Simulation summary

- PbS2SeSn2 (Cmcm): MACE-MPA-0 (machine-learned potential) (remark: doubtful: the cell and its end members may not have kept one structure) alloy formation enthalpy from the I4/mmm parent compounds Pb3S2Se and Sn3S2Se -0.202 meV atom⁻¹
- PbS4Se2Sn5 (Amm2): DFT-PBEsol (remark: doubtful: the cell and its end members may not have kept one structure) alloy formation enthalpy from the I4/mmm parent compounds Pb3S2Se and Sn3S2Se 0.416 meV atom⁻¹